Simulation summary

Task: estimate the r2SCAN result for Fe4GeSi3 (space group R3) (remark: doubtful: it includes the strain energy of another functional's geometry).
Answer: formation energy from the elements -0.11 eV per atom

Q: What does r2SCAN give for orthorhombic OsRh₃B₈ (space group Amm2) (-2.4% (001) biaxial strain)?
A: The near-Fermi-level density of states (DOS, window half-width ≈ 0.4 eV) is 0.400 states/eV per atom.

Q: What does PBE give for Hf (space group P6/mmm)?
A: The near-Fermi-level density of states (DOS, window half-width ≈ 0.2 eV) is 0.816 states/eV per atom and the Fermi velocity averaged over the Fermi surface is 3.312 10⁵ m/s.

Q: What does LDA give for tetragonal CsPbFBr₂ (space group P4/mmm)?
A: The average volume per atom is 32.2 Å3/atom.